Calculated properties

compound & symmetry & system & theory & computed energy gap [eV] \\
\hline
Al$_{4}$CuAg$_{2}$Ir & P3m1, no. 156 & ε_[11$\bar{2}$0] = +1.6%, uniaxial & GGA-PBEsol & 0.00 \\
In$_{4}$CN$_{2}$O & I$\bar{4}$2m, no. 121 & - & SCAN & 0.00 \\
InCo$_{2}$Zn & P4/mmm, no. 123 & - & GGA-PBEsol & 0.00 \\
Al2GaB2P5 & Cm & - & AM05 & 0.31 \\